Simulation summary

We ran RPBE//rev-vdW-DF2 on the reaction Ru(EtCp)(dmpd)* → Ru(cyclo[C(CHCH3)CHCHCHCH])(dmpd)* + H* on Ru(0001) precovered with 1.3 dmpd per nm² (1.59 nm² cell, dmpd: 2,4-dimethylpentadienyl) (remark: it binds differently on the clean surface) and found that its change in apparent activation energy relative to the clean surface, both measured from the gas phase is 0.86 eV. We ran RPBE//rev-vdW-DF2 on MoO2F* → MoO2* + F* on Mo(110) precovered with 10.7 O/nm² (lateral cell area: 1.12 nm²) (remark: the layer has a lower arrangement that the search missed; the barrier may be too high, as the path starts above the reactants' lowest state; the surface itself rearranges; the layer rearranges into a higher form than its reference, and a lower one may exist) and found that its change in apparent activation energy relative to the clean surface, both measured from the gas phase is 3.18 eV.